{"formula": "hexagonal SiC", "sg": "#186", "case": "wurtzite phase, under pure shear stress on the (10-10) plane in the [-12-10] direction", "xc": "DFT-r2SCAN", "length of the most stretched Si–C bond at 17.5% shear strain [Å]": 1.951, "length of the most stretched Si–C bond at 21% shear strain [Å]": 1.966, "length of the most stretched Si–C bond at 24.5% shear strain [Å]": 1.978, "length of the most stretched Si–C bond at 28% shear strain [Å]": 1.988, "length of the most stretched Si–C bond at 31.5% shear strain [Å]": 1.994, "length of the most stretched Si–C bond at 35% shear strain [Å]": 1.995}